| compound | symmetry | system | method | remark | result |
|---|---|---|---|---|---|
| CuTiO3 | P-1 | P substituting for O (site 3 of 3), 1 in 18 | r²SCAN | - | avg. dopant–NN distance (3 neighbors) 1.820 Å; per-atom volume change ΔV/V0 21.70 % |
| CaSc₂O₄ | No. 141 | substitutional selenium on the oxygen site, 1 out of 16 | HSE06 | - | substitution energy 3.91 eV |
| Ti₂Mn₃Si | No. 194 | (101̄0) facet, film thickness 12.2 Å | GGA-PBEsol | - | workfunction 4.40 eV |
| Hf2TiNbN4 | I-4m2 | (100) surface, 6.6 Å film | GGA-PBEsol | - | electronic DOS in a window of about ±0.2 eV centered on the Fermi energy 0.444 states/eV per atom |
| Sb2SnTeSe4 | P1 | - | SevenNet-l3i5+D3(BJ) (machine-learned potential) | - | modulus of rigidity (Hill average) 5.05 GPa; Young's modulus E in the Hill approximation 13.18 GPa; maximum zone-centre phonon frequency ω_max of the modelled cell 222.1 cm^-1; Hill-averaged Poisson ratio 0.305; longitudinal sound velocity vl (polycrystalline) 1.848 km/s; vt (polycrystal) 0.978 km/s |
| La₂ZnPtO₆ | No. 148 | - | GGA-PBEsol | - | V/N 12.3 A^3/atom |
| Hf₃Ge₂ | No. 127 | substitutional lanthanum on the hafnium site (4-fold site), 1 out of 18 | SevenNet-0 (machine-learned potential) | - | substitution energy 0.88 eV |
| YbNi₂Si₂ | No. 139 | (1 0 0) facet, film thickness 7.8 Å | HSE06 | doubtful | electronic DOS in a window of about ±0.2 eV centered on the Fermi energy 0.341 states/eV per atom |
| In₂SbSe | No. 123 | substitutional bismuth on the indium site (next to 2 Sb and 4 Se), 1 out of 16 | PET-MAD-S 1.6 (machine-learned potential) | - | substitution energy 0.42 eV |
| BaCu2P2 | P4/nmm | (100) surface, 8.5 Å film | EV93 | - | electronic DOS in a window of about ±0.2 eV centered on the Fermi energy 0.442 states/eV per atom |
| PtAg3 | R-3m | (11-20) surface, 4.2 Å film | HISS | - | theoretical Eg 0.00 eV |
| Fe₂Co₃ | No. 139 | substitutional copper on the cobalt site (8-fold site), 1 out of 15 | GGA-PBEsol | - | a 2.794 Å; c-axis lattice parameter 13.98 Å; avg. dopant–NN distance (8 neighbors) 2.447 Å; per-atom volume change ΔV/V0 0.249 % |